Bi4SI2 (C2/m, monoclinic) / r²SCAN+D4 / average volume per atom: 36.7 Å3/atom